Computed values

Calculations on trigonal Mg3SbBi (P3m1, No. 156) (+0.8% biaxial strain in the (0001) plane) with r2SCAN (remark: without LO-TO splitting) yield a highest zone-center phonon of 244 cm⁻¹.